lithium tantalum selenide LiTa₂Se₄ [Pmma, orthorhombic] | r2SCAN meta-GGA | largest atomic moment: 0.18 μB | magnetisation: 0.00 T | size of the spin polarisation at Fermi level: 0.00 % | lead of parallel spins over the best other order: -6 meV per magnetic atom
ZrAsP [Pmma] | r2SCAN meta-GGA | shear modulus: 47 GPa | Young's modulus: 125 GPa
rhenium platinum nitride Re₂PtN [P-6m2, hexagonal] | r2SCAN meta-GGA | volume: 12.4 Å³ per atom
intermetallic IrCu₃ [I4/mmm, tetragonal] | r2SCAN meta-GGA | volume: 12.3 Å³ per atom
cesium zirconium oxide Cs₂Zr₄O₉ [R-3m, rhombohedral], (0001)-oriented surface | r2SCAN+rVV10 | surface energy: 0.27 J/m²
dicalcium silicide (Ca₂Si) [P6₃/mmc, hexagonal] | HSE06+D3 | calculated band gap: 0.66 eV; vs experiment: Ca2Si (Pnma): band gap = 0.9 eV (298 K, from conductivity slope or optical absorption edge, not stated which)
SbAsI₆ [R3, rhombohedral] | derived from HSE06, and from the study of doping limits (r2SCAN+rVV10, against HSE06's band edges) | span between the two doping limits: 0.92 eV
intermetallic W₂Re(11-3) [C2/m, monoclinic] | r2SCAN meta-GGA | surface energy: 3.31 J/m²